Computed values

Q: What does DD-PBE0 on r2SCAN geometries give for Ga_i in amorphous Si4O5N2 (lowest-energy site per supercell, averaged over supercells) (remark: not checked against measurements; a learned potential made the glass; charge or spin leaves the guest in some cells)?
A: The ε(+2/+3) − Ev is 1.64 eV and the ε(+1/+2) − Ev is 1.99 eV.

Task: estimate the r2SCAN+rVV10 result for P42/nmc tetragonal HfO2, Ba on 3.12% of cation sites, compensating O vacancies on 1.56% of O sites (in-plane cell vectors of the polar phase's (111) plane scaled by -2% biaxial strain, own orientation of lowest energy, one special quasi-random Hf31BaO63 cell) (remark: not checked against measurements; the tetragonal cell is distorted, and is tetragonal only on average).
Answer: mean electronic dielectric constant 4.72

Q: What does ωB97M-V//r2SCAN+rVV10 give for tetrakis(dimethylamido)titanium adsorbed on a-TiO2 with an OH site density of 4.1 sites/nm² (1.46 nm² supercell) (remark: not checked against measurements; one patch of a glass that a learned potential made)?
A: The adsorption energy of the intact molecule, negative when bound is -1.97 eV.

Task: estimate the transition-state theory on rev-vdW-DF2//r2SCAN+rVV10 result for tricarbonyl(1,3-cyclohexadiene)ruthenium adsorbed on a full inhibitor layer of butanal (bound by butanal → C4H8O*; 0.9 per nm²) on a-Si3N4 with 4.3 NH2/nm² and 4.3 NH/nm² (10 Pa gas pressure, 1.16 nm² cell) (remark: not checked against measurements; one patch of a glass that a learned potential made; the slab has a lower form; with estimated vibrations).
Answer: log10 of the equilibrium fractional coverage by the intact molecule at 250 °C, ignoring reactions -8.3

Q: What does optB88-vdW//rev-vdW-DF2 give for the reaction Mo((CH3)3CNH)(NH3)* → Mo((CH3)3CNH2)(NH2)* on Mo/N-terminated β-Mo2N(001) (remark: the same calculation in rev-vdW-DF2 missed its lab check; the program warned about an electronic state; further bonds break past the saddle)?
A: The activation energy from the adsorbed reactant is 1.19 eV.

Q: What does HISS give for a pair made of H in an interstitial position and a Hf atom occupying a Si lattice site in quartz (silicon dioxide) (space group No. 154) (total magnetization (μB): 0 for q = +1, 1 for q = 0) (remark: one charge is never the lowest (negative U); such values missed their lab check)?
A: The emission bandwidth at 0 K for electron capture by a center of charge +1 is 0.58 eV and the 0 K emission peak width (FWHM) for capture of a VBM hole by the 0 charge state is 0.68 eV.

Q: What does r2SCAN give for Si substituting for Al at the metastable form of the coincidence interface of RuAl(110) with O-terminated α-quartz SiO2(0001) (most stable site, one solute atom per 1.26 nm², matched at 10:6 surface cells, rotated by 0°, SiO2 strained by 1.1% and -1%) (remark: an idealized interface, with no sites tried inside the SiO2; the partner has distorted; the clean interface may be only metastable; may not be fully relaxed; the host has moments that may be an artifact; the interface was relaxed in a higher electronic state)?
A: The closest Si-Ru separation at the solute atom is 2.32 Å, the closest Si-Al separation at the solute atom is 2.79 Å, the net Bader charge of the Si solute is 0.93 e and the site volume of the Si solute from Voronoi tessellation is 12.0 Å3.

Q: What does r2SCAN+rVV10 give for one Au atom on free-standing monolayer 1H-MoS2 with Nb in place of one Mo (at the transition state for passing through)?
A: The shortest gold–niobium distance is 2.83 Å and the E_def of the sheet is 7.03 eV.